Calculated properties

tetragonal RbCa4P2As in No. 123 by AM05 → calculated band gap 0.59 eV
Sc2Y in P6/mmm by vdW-DF-cx → resistivity times mean free path, ρλ (in the basal plane) 11.31 10⁻¹⁶ Ω m², resistivity times mean free path, ρλ (along c) 9.051 10⁻¹⁶ Ω m²
trigonal PdCo2InSb in No. 156 by HSE06 → bulk modulus 136 GPa
rhombohedral ordered Cd0.75Zn0.25Se0.25Te0.75 in No. 160 by PBEsol (remark: without LO-TO splitting) → top optical phonon 212 cm-1